crystal & symmetry & case & method & remark & result & experiment \\
\hline
wurtzite GaAs & - & (10-10) slab, thickness t = 10.4 Å & HSE06@PBE & - & EA 3.64 eV & GaAs (F-43m): electron affinity = 4.07 eV (p-type) \\
MgAl2S4 & Fd-3m, No. 227 & - & LDA & doubtful: it includes the strain energy of another functional's geometry & E_f -1.34 eV atom⁻¹ & - \\
GaAlTe2 & - & Zn substituting for Ga in a sheet, under -0.8% of biaxial strain in its plane, 1 in 9 & PBEsol & doubtful: the moment doesn't fit the electron count, so bands are partly filled on this k-mesh & net magnetic moment of the simulation cell (spin only) 0.500 μB; largest atomic spin magnetic moment 0.043 μB & - \\
Si2GeC & P-4m2, No. 115 & - & PBE & doubtful: it includes the strain energy of another functional's geometry & mixing energy relative to Ge3C and Si3C in the P-4m2 structure -28.42 meV per atom & - \\